First-principles data

| crystal | case | functional | remark | result |
|---|---|---|---|---|
| 2H-MoSe2 (P63/mmc) doped on the Mo site to Ta/(Ta + Mo) = 12.5% (2.0×10²¹ cm⁻³) | neutral dopants periodically arranged in the layered bulk, cell fixed to the undoped r2SCAN+rVV10 one, spin-orbit interaction omitted | HSE06 on r²SCAN+rVV10 geometries | not checked against measurements | energy of the conduction valley at 0.25 of the way from K to H relative to the band edge (undoped host) 0.171 eV; change on doping in the energy of the conduction valley at 0.25 of the way from K to H relative to the band edge 0.027 eV; depth of the valence valley at K below the valence band edge (undoped host) 0.274 eV; change on doping in the depth of the valence valley at K below the valence band edge 0.066 eV |
| Ti(C2H5)Br3(a) + H(a) → TiBr3(a) + C2H6(a) on Al3Ti(110) (Al-terminated) | - | harmonic transition-state theory on r²SCAN+rVV10//rev-vdW-DF2 | the same calculation in rev-vdW-DF2 missed its lab check on barriers; may include the slab's own magnetism; the program warned about an electronic state | log10 kb (s⁻¹ per site, unit coverages) at 300 °C 0.5 |